{"compound": "V-substituted anatase TiO2 with 4 of the Ti atoms replaced and 1 removed in every 16 formula units", "system": "lowest-energy arrangement identified, zero stress, space group C2, ideal anatase setting with a ≤ b, monodomain, clamped (constant-strain) response at 0 K", "method": "r²SCAN+rVV10 with PBEsol's Born charges and ε∞", "remark": "this method missed its lab check; the cell is polar, so this may be a frozen ferroelectric's response", "differential permittivity along b averaged over fields from −1 to +1 MV/cm": 76.1, "induced polarisation along the b axis at 1 MV/cm, in the stiffer sense [μC/cm²]": 5.68, "dielectric energy density at 1 MV/cm applied in the less easily polarised sense of the b axis [J/cm³]": 2.58, "induced polarisation along the b axis at 1 MV/cm (softer polarity) [μC/cm²]": 7.63, "energy storage density at 1 MV/cm along b, in the softer direction [J/cm³]": 3.02}
{"compound": "rutile TiO2 with 2 Sc_Ti and 1 V_O per 24-f.u. cell", "system": "most stable configuration found, fully relaxed cell, P1 symmetry, parent rutile axes a ≤ b, monodomain response at 0 K and fixed strain", "method": "DFT-PBEsol", "remark": "the same calculation in r2SCAN+rVV10 missed its lab check; the cell is polar, so this may be a frozen ferroelectric's response; undoped rutile TiO2 comes out much too soft", "ΔD/(ε_0 ΔE) along c between E = ±1 MV/cm": 301, "polarization change ΔP from 0 to 1 MV/cm along the stiffer of the ±c directions [μC/cm²]": 24.17, "W_st at 1 MV/cm (along c, stiffer sense) [J/cm³]": 8.81, "change in c-axis polarization on applying 1 MV/cm along c with the softer polarity [μC/cm²]": 28.92, "electrostatic energy density stored under a field of 1 MV/cm applied in the softer sense of the c axis [J/cm³]": 10.77}